At the GGA-PBEsol level, a (001)-oriented surface of Ir6NiGa5 (Immm) (19.1 Å film) shows an average nearest-neighbor distance of 2.550 Å, a distance between the top and bottom atomic planes of the slab of 17.57 Å and a separation of the closest pair of atoms of 2.482 Å.

According to r²SCAN, a (11-20)-oriented surface of PdNiIn2Bi (P3m1) (8.9 Å film) has an average nearest-neighbor distance of 2.665 Å, a distance between the top and bottom atomic planes of the slab of 7.100 Å and a separation of the closest pair of atoms of 2.574 Å.

According to r²SCAN, a (110)-oriented surface of Y4HfN5 (I4/m) (16.0 Å film) has an average nearest-neighbor distance of 2.289 Å, a distance between the top and bottom atomic planes of the slab of 14.83 Å and a separation of the closest pair of atoms of 2.099 Å.

According to HSE, a (010)-oriented surface of zinc metasilicate (Pnc2) (14.4 Å film) has an average nearest-neighbor distance of 1.767 Å, a distance between the top and bottom atomic planes of the slab of 14.20 Å and a separation of the closest pair of atoms of 1.597 Å.

At the GGA-PBEsol level, a (110)-oriented surface of Mn2Ag2AsS6 (C2/m) (5.1 Å film) (remark: not the ground state) shows an average nearest-neighbor distance of 2.297 Å, a distance between the top and bottom atomic planes of the slab of 3.462 Å and a separation of the closest pair of atoms of 2.217 Å.

According to r²SCAN, a (001)-oriented surface of Zn2ZrGe2 (Cmcm) (7.6 Å film) has an average nearest-neighbor distance of 2.602 Å, a distance between the top and bottom atomic planes of the slab of 6.238 Å and a separation of the closest pair of atoms of 2.492 Å.

According to r²SCAN, a (010)-oriented surface of Pd3Au2Al (Cmmm) (6.2 Å film) has an average nearest-neighbor distance of 2.658 Å, a distance between the top and bottom atomic planes of the slab of 4.322 Å and a separation of the closest pair of atoms of 2.595 Å.

According to r²SCAN, a (100)-oriented surface of FeCo4Ni8 (C2/m) (7.8 Å film) has an average nearest-neighbor distance of 2.401 Å, a distance between the top and bottom atomic planes of the slab of 7.189 Å and a separation of the closest pair of atoms of 2.347 Å.

According to r²SCAN, a (001)-oriented surface of rock salt zirconium(III) nitride (20.5 Å film) has an average nearest-neighbor distance of 2.256 Å, a distance between the top and bottom atomic planes of the slab of 18.44 Å and a separation of the closest pair of atoms of 2.147 Å.

At the r2SCAN+D3(BJ) level, a sheet of NbMo2S5Se (Cm) (1 layer) shows an average nearest-neighbor distance of 2.422 Å, a vertical height h between the lowest and highest atoms of 3.266 Å, a unit-cell edge length a of 3.265 Å and a unit-cell edge length b of 16.95 Å.

According to r²SCAN, a (100)-oriented surface of Zr2AuAl2 (P4/mbm) (9.8 Å film) has an average nearest-neighbor distance of 2.680 Å, a distance between the top and bottom atomic planes of the slab of 8.779 Å and a separation of the closest pair of atoms of 2.524 Å.

At the r²SCAN level, a (110)-oriented surface of Cs2KNiF6 (Fm-3m) (6.3 Å film) shows an average nearest-neighbor distance of 2.143 Å, a distance between the top and bottom atomic planes of the slab of 5.182 Å and a separation of the closest pair of atoms of 1.796 Å.

At the r²SCAN level, the (100) surface of CaZn2AlSi (I-4m2) (8.0 Å film) shows an average nearest-neighbor distance of 2.636 Å, a distance between the top and bottom atomic planes of the slab of 6.544 Å and a separation of the closest pair of atoms of 2.469 Å.

At the r²SCAN level, the (10-10) surface of RhAuSn2 (P-3m1) (10.8 Å film) shows an average nearest-neighbor distance of 2.669 Å, a distance between the top and bottom atomic planes of the slab of 9.295 Å and a separation of the closest pair of atoms of 2.598 Å.

At the HSE level, a (010)-oriented surface of BeHgZnTe3 (Imm2) (8.5 Å film) shows an average nearest-neighbor distance of 2.547 Å, a distance between the top and bottom atomic planes of the slab of 6.862 Å and a separation of the closest pair of atoms of 2.381 Å.

According to r²SCAN, a (001)-oriented surface of NbMoSi (Pnma) (8.0 Å film) has an average nearest-neighbor distance of 2.532 Å, a distance between the top and bottom atomic planes of the slab of 6.401 Å and a separation of the closest pair of atoms of 2.472 Å.

At the GGA-PBEsol level, a (100) film of TaAsO5 (about 10 Å thick (on the ordered crystal's own axes), with Se for the outermost O) shows an average nearest-neighbor distance of 1.810 Å, a vertical height h between the lowest and highest atoms of 10.89 Å and a nearest-neighbour separation between a substitutional atom and the host film of 2.190 Å.

At the r²SCAN level, a (010)-oriented surface of Ti5VRh6 (Immm) (10.3 Å film) shows an average nearest-neighbor distance of 2.536 Å, a distance between the top and bottom atomic planes of the slab of 9.790 Å and a separation of the closest pair of atoms of 2.462 Å.

According to GGA-PBEsol, a (001)-oriented surface of scheelite gadolinium orthovanadate (8.5 Å film) has an average nearest-neighbor distance of 1.815 Å, a distance between the top and bottom atomic planes of the slab of 7.396 Å and a separation of the closest pair of atoms of 1.689 Å.

According to r²SCAN, a (010)-oriented surface of Ta4Pd (Fmmm) (9.0 Å film) has an average nearest-neighbor distance of 2.766 Å, a distance between the top and bottom atomic planes of the slab of 6.741 Å and a separation of the closest pair of atoms of 2.727 Å.

According to r²SCAN, a (100)-oriented surface of Hf2TaMoSi2 (Pmn21) (3.5 Å film) has an average nearest-neighbor distance of 2.520 Å, a distance between the top and bottom atomic planes of the slab of 2.049 Å and a separation of the closest pair of atoms of 2.397 Å.

According to HSE06+D3, an isolated sheet of hafnium tungstate (P-3m1) (2 layers) has an average nearest-neighbor distance of 1.789 Å, a vertical height h between the lowest and highest atoms of 13.24 Å and an average interlayer distance d of 6.286 Å.

At the r²SCAN level, a (110)-oriented surface of CoPtCu (P4mm) (7.6 Å film) shows an average nearest-neighbor distance of 2.485 Å, a distance between the top and bottom atomic planes of the slab of 5.876 Å and a separation of the closest pair of atoms of 2.345 Å.

According to r²SCAN, a (101)-oriented surface of Ag3Cu7 (P4/mmm) (5.6 Å film) has an average nearest-neighbor distance of 2.513 Å, a distance between the top and bottom atomic planes of the slab of 5.175 Å and a separation of the closest pair of atoms of 2.391 Å.

At the r²SCAN level, a (100)-oriented surface of BaScSn (P4/nmm) (7.4 Å film) shows an average nearest-neighbor distance of 3.177 Å, a distance between the top and bottom atomic planes of the slab of 5.599 Å and a separation of the closest pair of atoms of 2.899 Å.

At the r²SCAN level, a (110)-oriented surface of Ta5W3 (P4/mmm) (4.6 Å film) shows an average nearest-neighbor distance of 2.620 Å, a distance between the top and bottom atomic planes of the slab of 2.155 Å and a separation of the closest pair of atoms of 2.613 Å.

At the GGA-PBEsol level, a slab model of the (10-10) surface of Sc3Pt2 (about 12 Å thick, with Ag for the outermost Pt) shows an average nearest-neighbor distance of 2.708 Å, a vertical height h between the lowest and highest atoms of 10.51 Å and a nearest-neighbour separation between a substitutional atom and the host film of 2.763 Å.

At the r²SCAN level, the (001) surface of Pd8InGa2 (Immm) (18.2 Å film) shows an average nearest-neighbor distance of 2.598 Å, a distance between the top and bottom atomic planes of the slab of 16.38 Å and a separation of the closest pair of atoms of 2.493 Å.

At the GGA-PBEsol level, a (001) film of NiCu (about 8 Å thick ({10-11} on the underlying hexagonal axes), with Ag for the outermost Cu) shows an average nearest-neighbor distance of 2.427 Å, a vertical height h between the lowest and highest atoms of 7.585 Å and a nearest-neighbour separation between a substitutional atom and the host film of 2.580 Å.

At the r²SCAN level, a (311)-oriented surface of L12 NbRu3 (7.0 Å film) shows an average nearest-neighbor distance of 2.566 Å, a distance between the top and bottom atomic planes of the slab of 5.540 Å and a separation of the closest pair of atoms of 2.498 Å.

At the r²SCAN level, a (110)-oriented surface of Y2IrNi (Fm-3m) (7.1 Å film) shows an average nearest-neighbor distance of 2.851 Å, a distance between the top and bottom atomic planes of the slab of 4.863 Å and a separation of the closest pair of atoms of 2.746 Å.

According to r²SCAN, a (101)-oriented surface of CaY2Zn2 (P4/mbm) (11.8 Å film) has an average nearest-neighbor distance of 2.951 Å, a distance between the top and bottom atomic planes of the slab of 10.85 Å and a separation of the closest pair of atoms of 2.777 Å.